Relaxed structures from a DFT study of interstitial N near the interface of amorphous Al2O3 on amorphous InGaZn4O7

They can include metastable forms and reference structures, such as a clean host or a free molecule. Learned potentials proposed many of the starting structures, and made any amorphous part.

A periodic cell (Al52Ga11In11NO155Zn44, charge +1), relaxed in r2SCAN:
274
Lattice="11 0 0 0 11 0 0 0 25.5228" pbc="T T T"
Al 3.627 1.353 0.062
Zn 3.571 4.388 0.059
Zn 0.556 1.319 0.227
O 5.52 3.88 0.175
O 8.57 7.75 0.18
Al 10.694 4.565 0.365
Zn 2.246 6.985 0.415
Zn 5.096 8.64 0.401
Ga 6.648 0.5 0.53
Zn 10.521 7.893 0.452
O 7.009 9.73 0.592
In 7.572 5.81 0.675
O 3.217 8.85 0.808
Zn 8.618 2.303 1.432
O 2.994 5.594 1.445
O 6.018 7.193 1.436
O 3.951 1.874 1.719
O 10.418 1.55 1.841
O 6.875 1.367 2.134
O 7.755 3.981 2.066
O 0.885 7.597 2.082
In 7.749 8.445 2.131
O 10.853 4.462 2.154
In 5.697 3.192 2.283
Zn 4.467 6.513 2.384
Zn 1.355 5.687 2.584
O 8.705 6.594 2.564
Zn 2.366 8.9 2.651
Zn 10.72 10.884 2.797
O 9.544 9.352 2.955
O 1.672 10.68 3.038
Ga 3.05 0.948 3.067
Zn 0.33 2.762 3.175
O 4.862 4.87 3.328
Zn 10.484 7.668 3.508
In 8.939 4.81 3.638
O 3.802 7.901 3.621
O 6.956 9.581 3.659
O 2.153 2.424 3.82
O 4.408 10.971 3.821
Zn 6.315 0.613 3.857
O 5.466 2.504 4.393
O 1.945 5.46 4.446
Zn 5.263 8.957 4.444
Ga 8.653 10.012 4.605
O 10.187 3.357 4.707
In 3.42 3.841 4.667
O 10.28 0.164 4.783
Zn 5.717 5.76 4.833
O 0.934 8.373 4.816
O 9.955 6.303 5.032
Zn 2.61 7.29 5.064
Zn 1.018 10.325 5.216
O 7.548 5.02 5.258
O 7.671 0.432 5.361
O 6.337 7.39 5.56
Zn 4.32 0.537 5.696
In 0.367 4.821 5.739
O 8.918 8.635 5.808
Zn 9.424 1.596 5.878
Ga 8.112 6.86 5.892
O 4.631 4.668 6.102
O 2.459 0.259 6.159
In 6.44 3.255 6.166
O 5.063 9.761 6.214
In 10.767 7.942 6.558
O 1.833 3.612 6.654
O 3.252 7.733 6.82
Zn 6.662 10.772 6.913
O 5.431 1.454 7.048
Zn 1.532 1.674 6.979
O 8.193 2.491 7.117
Zn 5.351 8.145 7.239
O 0.562 6.163 7.429
O 0.758 9.535 7.388
Zn 2.828 9.612 7.376
O 10.707 1.53 7.539
O 8.678 6.839 7.705
Zn 4.643 5.093 7.992
O 6.219 4.029 8.215
Zn 2.364 6.777 8.2
O 6.786 9.575 8.429
Zn 9.673 2.881 8.502
Ga 1.958 3.851 8.517
O 5.531 6.749 8.537
Zn 0.007 10.874 8.543
Zn 4.233 1.189 8.55
Zn 6.96 2.314 8.731
O 2.559 2.127 8.818
Zn 7.258 5.642 8.797
Zn 10.188 5.725 8.875
O 3.857 10.3 8.901
In 8.408 8.467 9.14
O 3.087 5.136 9.174
O 8.753 4.486 9.306
O 0.366 3.994 9.405
O 9.48 10.201 9.643
O 2.217 7.803 9.762
O 5.688 1.363 9.914
O 8.522 2.07 10.045
Zn 5.7 10.206 10.024
O 1.165 0.008 10.146
O 10.234 7.259 10.096
O 7.477 7.081 10.407
Zn 5.514 7.295 10.386
In 2.82 9.609 10.636
Ga 8.506 0.397 10.785
In 2.135 1.704 10.895
Ga 0.871 7.385 10.894
Ga 8.363 3.718 11.036
Zn 3.521 5.051 11.245
O 4.73 8.851 11.229
Zn 0.343 4.378 11.342
Zn 10.78 10.098 11.279
Ga 5.397 2.431 11.369
O 3.694 3.103 11.364
O 6.557 3.881 11.392
O 7.108 10.443 11.374
O 3.4 0.282 11.82
O 9.54 4.963 11.797
Zn 8.878 6.974 11.752
O 1.369 5.931 11.95
O 4.963 6.184 11.966
O 1.088 8.875 11.964
O 9.776 0.487 12.111
O 0.803 2.674 12.222
O 9.292 8.696 12.602
Zn 6.42 5.258 12.822
O 8.472 2.685 12.876
Zn 4.722 7.892 12.975
Zn 7.656 9.608 13.009
O 5.629 1.572 13.143
Ga 10.184 2.014 13.076
N 2.99 5.024 13.327
Al 4.106 0.43 13.374
O 7.957 6.216 13.626
Zn 10.905 8.796 13.613
Zn 9.6 5.238 13.747
Al 1.723 6.378 13.788
O 2.913 7.679 13.775
Ga 7.216 2.386 14.138
O 0.018 6.891 14.143
O 6.337 8.342 14.12
Zn 1.552 2.379 14.196
O 3.184 4.157 14.197
O 10.598 3.773 14.348
O 0.044 1.203 14.446
O 3.188 1.484 14.382
Zn 4.607 2.807 14.402
O 6.253 4.014 14.415
O 4.247 9.953 14.367
O 7.204 10.671 14.63
O 1.213 9.669 14.83
Al 7.552 7.305 14.982
Al 2.829 8.96 14.954
Al 5.804 9.763 15.288
O 1.626 5.811 15.615
Al 0.31 10.979 15.602
O 7.861 1.878 15.808
Al 0.063 6.752 15.937
O 9.037 7.761 15.891
Al 8.124 0.157 16.027
O 4.286 5.684 16.005
O 9.691 10.357 15.999
Al 10.828 3.832 16.071
Al 5.906 4.78 16.105
O 1.569 3.205 16.167
Al 2.885 4.514 16.179
O 6.734 6.397 16.225
O 4.637 3.241 16.303
O 5.348 0.155 16.599
O 10.114 5.425 16.582
O 3.144 8.335 16.57
O 6.404 8.9 16.725
O 7.431 4.182 17.011
Al 9.717 8.91 17.018
O 0.898 0.553 17.067
O 0.339 8.147 17.054
Al 4.897 1.754 17.243
O 9.922 2.927 17.226
Al 1.657 1.99 17.523
Al 8.029 2.562 17.537
Al 3.62 6.53 17.484
Al 8.623 5.345 17.59
Al 6.472 7.443 17.812
O 7.749 10.982 17.768
O 2.964 4.82 17.915
Al 1.906 8.621 17.851
O 3.302 1.512 17.974
Al 6.103 10.226 18.022
O 6.251 2.334 18.267
O 5.109 6.476 18.457
O 7.847 6.604 18.564
O 2.491 7.215 18.665
O 9.496 9.405 18.701
O 2.219 10.024 18.829
O 1.143 2.968 18.889
O 8.868 1.887 19.058
Al 10.264 3.073 19.095
O 9.215 4.562 19.131
O 5.956 8.786 19.091
O 5.109 0.138 19.343
Al 8.966 0.128 19.259
Al 3.34 0.307 19.274
Al 2.526 4.21 19.499
Al 5.8 3.108 19.768
O 3.986 3.148 20.076
O 6.514 4.698 20.099
O 1.152 5.299 20.093
Al 5.234 5.917 20.139
O 0.749 8.395 20.142
Al 10.02 8.489 20.099
Al 8.225 5.611 20.19
O 10.691 0.235 20.276
Al 2.048 6.963 20.369
Al 1.192 10.13 20.442
O 9.361 6.979 20.502
O 3.59 5.592 20.647
Al 5.046 8.638 20.61
O 7.769 10.812 20.57
O 2.457 0.405 20.801
Al 6.122 0.354 20.91
O 10.587 3.01 20.928
O 3.316 8.343 21.009
O 5.906 2.076 21.182
O 5.875 7.161 21.223
Al 0.598 4.35 21.443
Al 10.759 1.418 21.683
O 9.535 9.181 21.667
O 5.303 9.987 21.68
Al 4.231 2.651 21.852
O 2.232 3.738 22.042
O 8.395 5.538 22.058
O 1.848 6.636 22.166
Al 9.041 7.285 22.228
Al 8.421 10.481 22.244
O 0.964 10.055 22.373
O 9.244 1.132 22.53
Al 3.304 5.339 22.537
Al 2.361 0.312 22.602
O 3.966 1.15 22.769
O 4.732 4.097 22.813
Al 2.983 8.072 22.786
O 1.079 1.61 22.944
O 6.846 0.321 22.996
O 10.81 4.782 22.981
O 7.644 7.938 23.029
Al 5.987 7.22 23.122
O 4.223 6.83 23.183
O 10.454 7.484 23.301
O 7.562 3.371 23.41
Al 8.973 4.561 23.368
Al 10.63 9.305 23.402
Al 5.074 10.565 23.41
O 3.266 9.847 23.512
Al 7.909 1.654 23.568
Al 0.838 6.346 23.689
Al 1.655 3.253 23.791
O 8.977 9.951 23.913
Al 6.049 4.21 24.013
O 2.285 5.076 24.094
O 5.761 8.869 24.112
O 6.547 5.873 24.227
O 1.95 7.861 24.258
Al 7.712 8.894 24.576
O 3.045 2.735 24.757
Al 2.13 9.572 25.042
O 5.055 0.418 25.097
O 0.412 3.147 25.127
O 9.086 4.718 25.145
O 0.306 9.538 25.11
O 8.024 1.466 25.291
O 0.351 6.132 25.446
O 2.182 0.325 25.519

A periodic cell (Al52Ga11In11NO155Zn44, charge +1), relaxed in r2SCAN:
274
Lattice="11 0 0 0 11 0 0 0 25.5228" pbc="T T T"
Al 3.615 1.357 0.051
Zn 3.56 4.401 0.054
Zn 0.547 1.343 0.21
O 5.522 3.921 0.176
O 8.541 7.739 0.165
Al 10.666 4.582 0.361
Zn 2.223 6.982 0.406
Zn 5.078 8.637 0.394
Ga 6.635 0.493 0.523
Zn 10.493 7.902 0.455
O 6.982 9.72 0.589
In 7.542 5.804 0.666
O 3.198 8.851 0.798
Zn 8.614 2.299 1.424
O 2.985 5.601 1.445
O 6.007 7.191 1.43
O 3.952 1.877 1.706
O 10.42 1.555 1.837
O 6.873 1.365 2.124
O 7.761 3.98 2.067
O 0.881 7.597 2.089
In 7.746 8.444 2.124
O 10.844 4.47 2.153
In 5.703 3.192 2.277
Zn 4.459 6.513 2.383
Zn 1.353 5.689 2.592
O 8.707 6.601 2.566
Zn 2.365 8.898 2.643
Zn 10.729 10.89 2.795
O 9.549 9.358 2.95
O 1.681 10.682 3.038
Ga 3.06 0.952 3.06
Zn 0.343 2.767 3.169
O 4.878 4.874 3.323
Zn 10.489 7.675 3.519
In 8.961 4.812 3.631
O 3.809 7.909 3.617
O 6.967 9.582 3.658
Zn 6.33 0.614 3.848
O 2.169 2.43 3.815
O 4.419 10.976 3.813
O 5.485 2.505 4.39
O 1.967 5.456 4.449
Zn 5.27 8.963 4.434
Ga 8.668 10.011 4.604
O 10.215 3.357 4.712
In 3.448 3.838 4.671
O 10.306 0.158 4.791
Zn 5.76 5.755 4.819
O 0.949 8.373 4.828
O 9.977 6.302 5.039
Zn 2.625 7.29 5.064
Zn 1.049 10.322 5.208
O 7.694 0.444 5.345
O 7.583 5.01 5.266
O 6.381 7.384 5.554
Zn 4.341 0.549 5.684
In 0.396 4.814 5.746
O 8.942 8.641 5.812
Zn 9.463 1.583 5.892
Ga 8.153 6.855 5.903
O 4.678 4.663 6.093
O 2.484 0.253 6.162
In 6.483 3.246 6.168
O 5.09 9.769 6.204
In 10.788 7.941 6.579
O 1.866 3.588 6.658
O 3.306 7.727 6.809
Zn 6.683 10.798 6.899
O 5.449 1.467 7.035
Zn 1.562 1.66 6.995
O 8.241 2.478 7.128
Zn 5.391 8.15 7.218
O 0.617 6.157 7.426
O 0.819 9.499 7.427
Zn 2.883 9.608 7.37
O 10.753 1.495 7.578
O 8.773 6.859 7.722
Zn 4.738 5.135 7.962
O 6.294 4.039 8.214
Zn 2.397 6.795 8.191
O 6.816 9.629 8.426
Zn 4.274 1.182 8.546
Zn 9.739 2.861 8.524
Ga 2.022 3.845 8.513
O 5.65 6.773 8.521
Zn 0.088 10.841 8.596
Zn 7.032 2.327 8.756
Zn 7.351 5.617 8.84
O 2.616 2.13 8.875
Zn 10.289 5.705 8.918
O 3.895 10.304 8.899
O 3.17 5.135 9.111
In 8.405 8.493 9.113
O 8.848 4.46 9.349
O 0.463 4.005 9.447
O 9.572 10.123 9.678
O 2.405 7.746 9.812
O 5.726 1.381 9.913
O 8.604 2.026 10.051
Zn 5.76 10.241 10.054
O 10.45 7.129 10.228
O 1.204 10.975 10.217
O 7.587 7.081 10.406
Zn 5.599 7.33 10.366
In 2.885 9.625 10.652
Ga 8.613 0.359 10.805
In 2.162 1.716 10.936
Ga 1.103 7.275 10.973
Ga 8.465 3.664 11.089
Zn 3.589 5.128 11.133
O 4.802 8.877 11.225
Ga 5.446 2.472 11.346
O 6.642 3.892 11.331
Zn 0.432 4.391 11.395
Zn 10.842 9.97 11.358
O 7.226 10.365 11.357
O 3.744 3.201 11.51
Zn 9.009 6.937 11.733
O 3.45 0.323 11.829
O 9.63 4.931 11.873
O 5.028 6.181 11.891
O 1.767 5.787 11.984
O 1.21 8.787 12.013
O 9.842 0.382 12.169
O 0.771 2.648 12.199
O 9.424 8.597 12.699
O 8.49 2.566 12.828
Zn 6.494 5.259 12.764
Zn 4.758 7.877 12.941
Zn 7.779 9.572 13.023
O 5.655 1.598 13.086
Ga 10.209 1.945 13.108
Al 4.134 0.544 13.397
O 7.984 6.215 13.645
Zn 0.063 8.568 13.68
Zn 9.64 5.263 13.836
Al 2.086 6.172 13.783
O 3.01 7.677 13.838
Zn 4.457 3.208 13.963
Ga 7.199 2.266 14.089
N 3.779 5.096 14.083
O 6.345 8.382 14.074
Zn 1.569 2.534 14.162
O 3.269 1.724 14.3
O 6.369 3.945 14.327
O 0.367 6.665 14.307
O 10.499 3.707 14.409
O 2.357 4.437 14.396
O 4.228 10.045 14.367
O 0.144 1.23 14.48
O 7.21 10.72 14.58
O 1.232 9.653 14.839
Al 7.468 7.288 14.98
Al 2.861 8.993 14.966
Al 5.8 9.812 15.234
O 4.276 5.515 15.36
Al 0.3 10.95 15.595
O 7.865 1.876 15.797
Al 8.115 0.158 16.017
Al 5.991 4.655 15.957
O 8.874 7.72 15.966
O 9.663 10.327 15.951
Al 10.738 3.722 16.118
O 6.495 6.382 16.131
Al 0.351 6.666 16.118
O 4.587 3.292 16.195
O 1.457 3.178 16.33
Al 2.865 4.33 16.262
O 1.985 6.04 16.256
O 5.334 0.196 16.562
O 10.218 5.404 16.625
O 3.135 8.439 16.62
O 6.361 8.932 16.672
O 7.5 4.21 16.925
Al 9.655 8.883 16.992
O 0.847 0.472 17.108
Al 4.829 1.8 17.133
O 0.302 8.192 17.061
O 9.861 2.865 17.305
Al 7.979 2.558 17.531
Al 3.292 6.553 17.475
Al 1.56 1.927 17.614
Al 8.66 5.379 17.58
Al 6.338 7.44 17.712
O 7.715 0.012 17.758
O 3.264 1.528 17.949
Al 1.86 8.743 17.859
O 3.147 4.726 17.968
Al 6.054 10.249 17.988
O 6.176 2.398 18.182
O 4.919 6.517 18.295
O 7.721 6.588 18.484
O 2.327 7.286 18.698
O 9.469 9.446 18.674
O 2.21 10.082 18.893
O 1.097 2.936 18.982
O 5.854 8.79 19.029
O 8.752 1.923 19.128
O 9.178 4.61 19.14
Al 10.183 3.082 19.16
O 5.104 0.173 19.345
Al 8.921 0.155 19.256
Al 3.339 0.378 19.311
Al 2.52 4.194 19.548
Al 5.746 3.105 19.726
O 6.42 4.723 20.017
Al 5.141 5.95 19.999
O 3.946 3.084 20.116
O 1.106 5.311 20.076
Al 9.963 8.55 20.09
Al 8.121 5.656 20.151
O 0.684 8.445 20.2
O 10.662 0.278 20.28
Al 1.95 7 20.387
O 9.229 7.059 20.442
Al 1.165 10.173 20.475
O 3.544 5.574 20.614
Al 4.991 8.654 20.575
O 7.747 10.786 20.572
O 2.438 0.452 20.837
Al 6.114 0.353 20.908
O 10.504 3.041 20.981
O 3.267 8.351 21.007
O 5.817 7.153 21.138
O 5.929 2.089 21.157
Al 0.546 4.38 21.442
Al 10.732 1.438 21.706
O 9.521 9.21 21.681
O 5.276 9.985 21.666
Al 4.279 2.627 21.864
O 2.17 3.782 22.036
O 8.367 5.555 22.017
O 1.813 6.64 22.165
Al 9.007 7.306 22.194
Al 8.39 10.484 22.255
O 0.929 10.104 22.399
O 9.218 1.128 22.546
Al 3.272 5.337 22.513
Al 2.341 0.34 22.629
O 3.971 1.15 22.789
O 4.705 4.092 22.814
Al 2.962 8.076 22.781
O 6.815 0.331 22.985
O 1.059 1.642 22.962
O 10.77 4.825 22.983
O 7.602 7.961 22.981
O 4.2 6.828 23.149
Al 5.958 7.219 23.065
Al 8.938 4.59 23.347
O 10.418 7.496 23.281
O 7.536 3.387 23.396
Al 10.594 9.318 23.402
Al 5.053 10.559 23.404
O 3.244 9.85 23.508
Al 7.879 1.669 23.56
Al 0.802 6.359 23.685
Al 1.641 3.28 23.789
O 8.936 9.948 23.925
Al 6.029 4.23 24.002
O 2.27 5.093 24.097
O 5.734 8.863 24.1
O 6.535 5.89 24.188
O 1.926 7.866 24.25
Al 7.673 8.878 24.562
O 3.031 2.747 24.756
Al 2.105 9.574 25.034
O 5.04 0.411 25.097
O 0.398 3.172 25.127
O 9.058 4.728 25.133
O 0.28 9.536 25.113
O 7.997 1.477 25.282
O 0.324 6.149 25.445
O 2.165 0.333 25.496

A periodic cell (Al52Ga11In11NO155Zn44, charge +1), relaxed in r2SCAN:
274
Lattice="11 0 0 0 11 0 0 0 25.5228" pbc="T T T"
Al 3.633 1.35 0.04
Zn 3.586 4.394 0.044
Zn 0.557 1.322 0.174
O 5.534 3.898 0.167
O 8.566 7.747 0.175
Al 10.69 4.576 0.347
Zn 2.275 6.947 0.342
Zn 10.523 7.897 0.424
Zn 5.096 8.636 0.378
Ga 6.655 0.497 0.521
O 7.014 9.729 0.585
In 7.563 5.814 0.655
O 3.214 8.833 0.783
Zn 8.617 2.315 1.409
O 2.989 5.595 1.438
O 6.009 7.196 1.434
O 3.96 1.866 1.702
O 10.418 1.552 1.806
O 6.881 1.363 2.128
O 7.749 3.986 2.051
O 10.841 4.465 2.139
O 0.858 7.598 2.084
In 7.739 8.446 2.121
In 5.702 3.185 2.26
Zn 4.457 6.514 2.374
Zn 1.341 5.697 2.554
O 8.69 6.597 2.572
Zn 2.346 8.882 2.592
Zn 10.668 10.887 2.749
Ga 3.041 0.942 3.027
O 9.525 9.348 2.965
O 1.649 10.669 3.012
Zn 0.311 2.764 3.151
O 4.843 4.855 3.3
Zn 10.454 7.651 3.492
In 8.915 4.804 3.631
O 3.775 7.905 3.605
O 6.945 9.603 3.641
O 2.137 2.405 3.79
O 4.381 10.977 3.825
Zn 6.302 0.633 3.863
O 5.486 2.503 4.373
O 1.922 5.452 4.43
Zn 5.242 8.979 4.377
In 3.4 3.827 4.632
Ga 8.631 10.009 4.611
O 10.161 3.35 4.687
O 10.264 0.165 4.77
Zn 5.728 5.714 4.793
O 0.898 8.376 4.828
O 9.917 6.314 5.036
Zn 2.573 7.287 5.034
Zn 1.04 10.329 5.045
O 7.543 4.992 5.277
O 7.654 0.426 5.386
O 6.334 7.363 5.49
Zn 4.263 0.485 5.71
In 0.336 4.815 5.712
O 8.873 8.647 5.843
Zn 9.389 1.563 5.904
Ga 8.099 6.846 5.899
O 4.614 4.645 6.069
O 2.394 0.173 6.155
In 6.417 3.227 6.173
O 5.08 9.738 6.177
O 1.764 3.515 6.584
In 10.735 7.953 6.558
O 3.205 7.715 6.803
Zn 1.448 1.585 6.946
Zn 6.623 10.764 6.932
O 5.362 1.442 7.037
O 8.17 2.482 7.146
Zn 5.243 8.066 7.082
O 0.518 6.139 7.403
Zn 2.739 9.58 7.421
O 10.656 1.459 7.583
O 0.742 9.391 7.59
O 8.67 6.845 7.734
Zn 4.622 5.076 7.952
O 6.195 4.028 8.224
Zn 2.256 6.795 8.186
Ga 1.866 3.763 8.427
O 5.55 6.747 8.431
Zn 9.655 2.868 8.531
O 6.749 9.665 8.514
Zn 4.177 1.182 8.551
Zn 10.993 10.824 8.62
Zn 6.954 2.329 8.766
O 2.483 2.075 8.853
Zn 7.244 5.617 8.852
Zn 10.173 5.72 8.904
O 3.802 10.293 8.9
O 3.006 5.068 9.007
In 8.356 8.495 9.099
O 0.322 3.985 9.374
O 8.727 4.473 9.368
O 9.476 10.131 9.711
O 2.371 7.668 9.848
O 5.63 1.423 9.927
O 8.52 2.042 10.068
Zn 5.491 7.623 10.086
Zn 5.709 10.363 10.112
O 10.377 7.121 10.243
O 1.107 10.93 10.238
O 7.434 7.127 10.401
In 2.792 9.591 10.647
Ga 8.549 0.382 10.83
In 2.07 1.642 10.951
Zn 3.113 4.858 10.986
Ga 1.038 7.239 11.017
Ga 8.373 3.659 11.11
O 4.759 8.919 11.217
Zn 0.297 4.374 11.337
O 4.669 6.066 11.347
Ga 5.372 2.48 11.404
O 6.559 3.916 11.422
Zn 10.746 9.94 11.4
O 7.134 10.473 11.45
O 3.634 3.102 11.451
Zn 8.896 6.965 11.727
O 3.4 0.268 11.83
O 9.531 4.933 11.858
O 1.658 5.725 11.994
O 1.187 8.776 12.009
O 0.686 2.662 12.134
O 9.768 0.4 12.199
N 5.253 6.293 12.426
O 9.422 8.645 12.65
O 8.425 2.592 12.907
Zn 6.654 5.073 13.034
Zn 4.894 8.173 13.027
O 5.567 1.615 13.121
Ga 10.172 1.97 13.139
Zn 7.852 9.7 13.066
Al 4.069 0.519 13.405
O 8.064 6.252 13.656
Zn 0.057 8.579 13.677
Zn 9.747 5.305 13.797
O 3.094 7.527 13.828
Al 2.068 6.07 14.039
Zn 1.574 2.707 14.13
Ga 7.134 2.179 14.169
Zn 4.351 3.184 14.184
O 2.782 4.417 14.206
O 0.275 6.673 14.205
O 6.529 8.493 14.152
O 3.161 1.624 14.329
O 4.306 9.96 14.314
O 0.218 1.236 14.404
O 10.561 3.725 14.398
O 6.269 3.897 14.481
O 7.245 10.879 14.607
O 1.301 9.616 14.81
Al 2.91 8.888 14.939
Al 7.65 7.359 15.007
Al 5.879 9.867 15.293
Al 0.421 10.988 15.541
O 7.915 1.935 15.855
O 9.158 7.79 15.863
O 9.757 10.397 15.95
O 4.376 5.67 16.012
O 1.857 6.018 15.96
Al 0.212 6.736 16.044
Al 8.219 0.229 16.051
Al 10.794 3.773 16.124
Al 5.945 4.778 16.118
O 4.574 3.233 16.215
Al 2.983 4.432 16.16
O 6.802 6.422 16.199
O 1.524 3.252 16.262
O 5.366 0.178 16.581
O 10.169 5.421 16.603
O 3.25 8.413 16.586
O 6.505 8.963 16.707
Al 9.796 8.964 16.999
O 0.936 0.527 17.053
O 7.44 4.21 17.056
O 0.404 8.208 17.07
Al 4.861 1.788 17.169
O 9.902 2.899 17.295
Al 3.56 6.484 17.421
Al 1.643 1.99 17.541
Al 8.004 2.577 17.583
Al 8.647 5.375 17.596
O 7.787 0.042 17.774
Al 6.465 7.473 17.785
Al 1.989 8.664 17.834
O 3.077 4.742 17.941
O 3.305 1.525 17.97
Al 6.138 10.268 18.017
O 6.202 2.358 18.232
O 5.082 6.535 18.425
O 7.839 6.628 18.557
O 2.478 7.209 18.635
O 9.523 9.442 18.685
O 1.135 2.932 18.945
O 2.26 10.04 18.855
O 8.821 1.927 19.142
Al 10.248 3.086 19.14
O 9.229 4.599 19.147
O 5.971 8.819 19.065
O 5.133 0.157 19.347
Al 8.984 0.16 19.277
Al 3.366 0.345 19.284
Al 2.534 4.183 19.496
Al 5.778 3.111 19.752
O 3.975 3.114 20.114
O 6.493 4.708 20.074
O 1.159 5.298 20.073
Al 5.219 5.938 20.085
Al 10.032 8.513 20.085
Al 8.205 5.641 20.177
O 0.758 8.41 20.159
O 10.707 0.26 20.279
Al 2.05 6.964 20.338
Al 1.215 10.142 20.439
O 9.352 7.01 20.489
O 3.596 5.588 20.642
Al 5.053 8.652 20.577
O 7.782 10.802 20.573
O 2.474 0.424 20.814
Al 6.139 0.357 20.904
O 10.569 3.035 20.972
O 3.324 8.345 20.989
O 5.935 2.083 21.178
O 5.875 7.169 21.192
Al 0.597 4.378 21.438
Al 10.769 1.433 21.693
O 9.556 9.2 21.667
O 5.311 9.989 21.67
Al 4.273 2.638 21.862
O 8.387 5.561 22.046
O 2.212 3.765 22.056
O 1.847 6.639 22.147
Al 9.045 7.305 22.212
Al 8.427 10.483 22.246
O 0.976 10.07 22.379
O 9.254 1.131 22.538
Al 3.306 5.343 22.517
Al 2.372 0.321 22.603
O 3.983 1.152 22.789
O 4.731 4.094 22.82
Al 2.985 8.077 22.757
O 6.851 0.325 22.994
O 1.089 1.615 22.961
O 10.806 4.822 22.976
O 7.644 7.958 23.007
Al 5.988 7.229 23.087
O 4.225 6.839 23.169
Al 8.975 4.58 23.347
O 10.447 7.499 23.302
O 7.568 3.384 23.398
Al 10.633 9.318 23.388
Al 5.083 10.564 23.399
O 3.276 9.848 23.504
Al 7.91 1.665 23.553
Al 0.829 6.358 23.665
Al 1.663 3.269 23.784
O 8.98 9.954 23.917
Al 6.058 4.224 23.998
O 2.299 5.1 24.101
O 5.768 8.871 24.102
O 6.547 5.889 24.211
O 1.942 7.873 24.23
Al 7.712 8.893 24.564
O 3.042 2.742 24.762
Al 2.131 9.572 25.019
O 5.061 0.409 25.096
O 0.41 3.161 25.112
O 9.082 4.729 25.131
O 0.308 9.549 25.106
O 8.017 1.478 25.279
O 0.356 6.141 25.436
O 2.191 0.321 25.517
